Calculated properties

Calculations on Cs₂KRbTe₆ (Cm) with HSE06 yield a ΔH_f of -0.83 eV per atom.
With r2SCAN, we obtain for P_In in hexagonal InGaO₃ (1 out of 8) a length of lattice vector a of 3.325 angstrom, a cell length c of 12.12 angstrom, an average distance from the dopant site to its 6 nearest neighbors of 2.242 angstrom and a per-atom volume change ΔV/V_0 of 0.578 %.
With r2SCAN, we obtain for the (112̄0) RbLiSnCl₆ surface (P312) (13.0 Å slab) a computed minimum direct band gap of 1.886 eV.
With HSE06, we obtain for Sn substituting for Al in LuIrAl (P-62m) (16.7% Sn) a DOS near E_F (about ±0.4 eV) of 0.463 states/eV per atom.